- adsorbed F atom on the Ru(10-10) surface, 1.4 F atoms/nm², most stable site: rev-vdW-DF2 largest displacement of a host atom 0.07 Å, strain energy of the host lattice 0.09 eV
- interstitial fluorine impurity just beneath the (100) face of iridium, 1.7 F atoms/nm², most stable site 2.15 to 4.3 Å deep: rev-vdW-DF2 (remark: the real surface reconstructs, unlike this one) largest displacement of a host atom 0.54 Å, strain energy of the host lattice 3.72 eV